CoNi2Si6 (Immm) by phonons alone in PBEsol, at 300 K -> electron λ_mfp(300 K) 28.8 nm
CaCu5-type YCu5 by phonons alone in PBEsol, at 300 K -> electron λ_mfp(300 K) 10.6 nm
ScHfInN (P-6m2) by phonons alone in PBEsol, at 300 K -> electron λ_mfp(300 K) 18.3 nm
Mg2Ni9Ga8 (R-3m) by phonons alone in PBEsol, at 300 K -> electron λ_mfp(300 K) 14.8 nm